formula & symmetry & case & method & remark & surface energy [J/m²] \\
\hline
K$_{3}$Sr$_{2}$Ca$_{2}$Bi$_{3}$F$_{20}$ & Cmm2 & (010)-oriented surface & r2SCAN & - & 0.2 \\
C54 TiGe2 & Fddd & (100) surface & LDA & - & 1.6 \\
Li$_{4}$Sr$_{2}$CaSi$_{2}$N$_{6}$ & C2/m & (201)-oriented surface & r2SCAN & - & 0.6 \\
WMo$_{6}$Be$_{6}$B$_{8}$ & P6$_{3}$/m & (10-11)-oriented surface & r2SCAN & - & 2.6 \\
Sc$_{2}$GaTe & P6$_{3}$/mmc & (0001)-oriented surface & r2SCAN & - & 1.0 \\
Pt$_{2}$Ti$_{4}$N$_{3}$ & P-3m1 & (0001)-oriented surface & PBEsol & - & 1.3 \\
La$_{4}$MgAl$_{2}$O$_{10}$ & I4/mmm & (001)-oriented surface & r2SCAN & - & 1.0 \\
WB$_{2}$S$_{4}$ & P-6 & (10-12)-oriented surface & r²SCAN+rVV10 & may be polar & 1.2 \\
InGaO3 & Pna21 & (001) surface & r2SCAN & may be polar & 1.5 \\
ω-phase FeCu$_{2}$Al$_{7}$ & - & (110)-oriented surface, non-spin-polarized & r2SCAN & - & 1.5 \\
(NH$_{4}$)$_{6}$Rb$_{3}$Mg$_{7}$Ru$_{2}$F$_{27}$ & R-3 & (01-12)-oriented surface & r2SCAN & - & 0.7 \\
VCrP & Pnma & (101)-oriented surface & r²SCAN+rVV10 & - & 2.2 \\